Computed values

Q: What does r2SCAN give for orthorhombic Ti2TaCo3 in Imma?
A: The electrons per atom (filled shells, Ti 3d) is 2.9, the band centre from the Fermi level (filled shells, Ti 3d) is -2.28 eV, the electrons per atom (filled shells, Ta 5d) is 4.2, the band centre from the Fermi level (filled shells, Ta 5d) is -2.71 eV, the electrons per atom (filled shells, Co 3d) is 7.7 and the band centre from the Fermi level (filled shells, Co 3d) is -2.69 eV.

Task: estimate the r2SCAN result for AuCu3-type LaPb3.
Answer: colour CIELAB (L*) 87, colour CIELAB (a*) 0.00, colour CIELAB (b*) 4 and colour CIELAB (C*) 4

Q: What does r2SCAN give for Sc4AgAu2Ga in R-3m?
A: The unscreened plasma energy of free electrons is 4.62 eV, the least unscreened plasma energy over polarisations is 4.45 eV, the lowest plasmon is 12.30 eV, the sunlight absorbed by an opaque piece is 47 %, the daylight through a 10 nm film is 39 % and the width of hyperbolic range is 0.00 eV.

Task: estimate the r2SCAN+rVV10 result for orthorhombic RbCe2S6 in Immm.
Answer: nearest neighbours (S–S) 2.08 Å, nearest neighbours (Ce–S) 2.80 Å and nearest neighbours (Rb–S) 3.41 Å